Calculated properties

Within r2SCAN+U, orthorhombic sodium manganese iron fluoride (Na$_2$MnFeF$_7$) (Imma, orthorhombic) is found to have a magnetic moment per atom of 0.00 μ_B/atom. Within DFT (r2SCAN), BaBi(CO3)2 (C2/c) is found to have a magnetic moment per atom of 0.00 μ_B/atom. monoclinic SrCaMnRuO$_6$ (P2$_1$, monoclinic) was studied in r2SCAN+U, where its magnetic moment per atom equals 0.10 μ_B/atom. Within DFT (r2SCAN), orthorhombic chromium carbide (Cr$_2$C) (Pnnm, orthorhombic) is found to have a magnetic moment per atom of 0.00 μ_B/atom. trigonal EuRuTeO$_6$ (P-31c, trigonal) was studied in DFT (r2SCAN), where its magnetic moment per atom equals 0.56 μ_B/atom. Within r2SCAN+U+rVV10, Tl3MnCl5 (I4/mcm) is found to have a magnetic moment per atom of 0.00 μ_B/atom. monoclinic sodium uranium bromide (NaUBr$_6$) (C2/c, monoclinic) was studied in r2SCAN+rVV10, where its magnetic moment per atom equals 0.00 μ_B/atom. Within r2SCAN+U+rVV10, CsMn2GeI8 (C2/m) is found to have a magnetic moment per atom of 0.75 μ_B/atom. Within DFT (r2SCAN), NiRh3 (Pmmm) is found to have a magnetic moment per atom of 0.41 μ_B/atom. Within DFT (r2SCAN), Mn9Fe4Ga11 (Cmmm) is found to have a magnetic moment per atom of 0.15 μ_B/atom. Within DFT (r2SCAN), tetragonal Y$_3$Fe$_2$B$_2$N$_3$ (I4/mmm, tetragonal) is found to have a magnetic moment per atom of 0.32 μ_B/atom. orthorhombic manganese vanadium oxide (MnVO$_4$) (Cmcm, orthorhombic) was studied in r2SCAN+U, where its magnetic moment per atom equals 0.00 μ_B/atom. rhombohedral lutetium magnesium manganese sulfide (Lu$_3$Mg$_2$MnS$_8$) (R-3m, rhombohedral) was studied in DFT (r2SCAN), where its magnetic moment per atom equals 0.29 μ_B/atom. Within DFT (r2SCAN), monoclinic intermetallic Fe$_2$CoAl$_8$ (C2/m, monoclinic) is found to have a magnetic moment per atom of 0.00 μ_B/atom. tetragonal intermetallic LaY$_4$Ag (P4/mmm, tetragonal) was studied in DFT (r2SCAN), where its magnetic moment per atom equals 0.00 μ_B/atom. trigonal sodium neptunium tantalum oxide (NaNpTaO$_6$) (P-31c, trigonal) was studied in r2SCAN+U, where its magnetic moment per atom equals 0.11 μ_B/atom.